* interstitial H near the Ge(110)/GeO2 interface, 7.7 Å into Ge from interface 1, 2 Ge bonds at q = +1, 1 Ge bonds at q = -1: DFT-HSE06 (remark: one site in one model) net spin polarization N↑ − N↓ in charge state 0 1 Bohr magnetons, nearest-neighbor distance of the H atom, to Ge, charge state 0 1.639 angstrom, atomic charge of H in the intrinsic atomic orbital basis, charge state 0 -0.07 e, largest Hirshfeld atomic magnetic moment, on Ge, in charge state 0 0.29 Bohr magnetons
* amorphous Ga-Zn oxide (Ga:Zn = 1:5), Zn atom (with a share of the trapped electrons; neighbours O at 2.00, 2.00 and 2.09 Å; nearest metal Zn at 2.43 Å; 2.25 Å from the defect) at interstitial H (charge -1; as a hydroxyl; nearest metals Zn at 2.2 Å, Zn at 2.4 Å, Zn at 2.4 Å, Zn at 2.4 Å and Zn at 2.8 Å): HSE06 on r2SCAN geometries (remark: such values missed their lab check; a learned potential made the glass; it may ionize in a larger cell; metals trap two of the electrons, and in HSE06 such forms are almost never as stable as charge +1; includes a lasting rearrangement of the glass) ⁶⁷Zn quadrupolar coupling constant C_Q 16.9 MHz, asymmetry parameter of the nuclear quadrupole interaction 0.50